Q: What does DD-RSH-CAM give for CdCN2 in R-3m?
A: The calculated min. direct gap is 4.439 eV.

Q: What does HSE06 give for SrPtCu in P-6m2 (on the lattice of SrPtZn)?
A: The calculated energy gap is 0.0 eV.

Q: What does HISS give for SnMgSe2 in R-3m, rhombohedral (P = 2 GPa)?
A: The calculated energy gap is 0.5 eV.

Q: What does r2SCAN give for Cd3Sn2Se2Te3 in R3m, rhombohedral?
A: The mass per unit volume is 6.718 g/cm^3, the mean NN distance is 2.985 Å, the length of lattice vector a is 4.274 Å, the c-axis length is 52.28 Å and the mean distance between the Cd site and its first-shell neighbors is 2.965 Å.

Task: estimate the HSE06 result for HgRb2Se in Fm-3m, cubic.
Answer: mass per unit volume 5.134 g/cm^3, mean NN distance 3.617 Å, length of lattice vector a 8.353 Å and avg. NN distance at the Rb site (8 neighbors) 3.617 Å

Q: What does r2SCAN+rVV10 give for C38-type AlMnGe (-2% (110) biaxial strain)?
A: The net spin moment is 0.8 μB/atom.
In the lab, unstrained AlMnGe (Cu2Sb type, P4/nmm) shows a saturation moment per atom of 0.567 μB (spontaneous moment).

Q: What does LDA give for ordered Sn0.625Si0.375 in Cm, monoclinic?
A: The atomic volume is 27 A^3/atom.

Task: estimate the GAM result for AuTaHf in P4/nmm, tetragonal.
Answer: N(E) within ~0.2 eV of E_F 0.855 states/eV per atom

Task: estimate the PBEsol+DMFT result for CoKO2 in P4/nmm, tetragonal (+1% (001) biaxial strain) (remark: not the ground state).
Answer: maximum dynamically screened moment of a d shell in the paramagnetic state 3.661 μB and largest equal-time local magnetic moment of any d shell 3.699 μB

Task: estimate the HISS result for HfMoGe in Pnma (+4.5% biaxial strain in the (100) plane).
Answer: N(E) within ~0.4 eV of E_F 0.292 states/eV per atom, energy difference ΔE with respect to the unstrained lattice 64.30 meV per atom and half-trace of the in-plane stress tensor (compression negative) 12.84 GPa

Task: estimate the PET-MAD-S 1.6 (machine-learned potential) result for Ga3YCa2 in P4/mmm, tetragonal.
Answer: elastic modulus C44 46.80 GPa, isotropic Poisson ratio (VRH) 0.211, longitudinal sound speed in the polycrystalline material 4.358 km/s, transverse wave speed c_T in a polycrystalline solid 2.637 km/s and Debye temperature Θ_D from the average sound velocity 302.1 K

Task: estimate the MACE-MPA-0 (machine-learned potential) result for MgO2 in Pa-3.
Answer: minimum optical phonon frequency ω_min at the Γ point (imaginary modes negative) 179.5 cm^-1